DFT results

Formula, Space group, System, Functional, Remark, Result
ordered Sr2InAu3Sn3.5Ge0.5, "I-42m, #121", -, PET-OMAD-S (machine-learned potential), -, maximum phonon frequency at Γ (simulation cell) 188.2 cm^-1
Heusler MnFe2Si, -, "In dopant on a Mn site (In_Mn), sublattice concentration 1/8", r²SCAN, doubtful, density of states N(E) averaged over approximately EF ± 0.4 eV 0.519 states/eV per atom; spin polarisation of the electronic states near the Fermi level 58.49 %; total spin magnetic moment of the cell 20 μ_B; maximum site-projected spin moment 2.995 μ_B
CaLaSe2, P4/mmm, "neutral Ca-on-La antisite, 32-atom cell, from the pure elements", r²SCAN+SOC, doubtful: it includes the strain energy of another functional's geometry, formation energy -0.16 eV
GaAl2As3 (11-20), "P3m1, #156", 6.0 Å thin film, GGA-PBEsol, -, conduction band minimum below the vacuum level 5.06 eV
ZnPbF6 (10-10), "R-3, #148", 4.6 Å thin film, HSE06, -, calculated Eg^dir 1.732 eV
AuTeSe, "P2/c, #13", "neutral Au-on-Se antisite defect (Au_Se), periodic cell with 24 atoms", r²SCAN, -, density of states N(E) averaged over approximately EF ± 0.4 eV 0.292 states/eV per atom
Cs3Na3As2, R-3m, "neutral Cs vacancy (13-fold site), 32-atom cell, from the pure elements", PET-OMat-S (machine-learned potential), -, formation energy 0.79 eV
La3AuO6, "P2/m, #10", -, HSE12, -, median optical transition energy 9.891 eV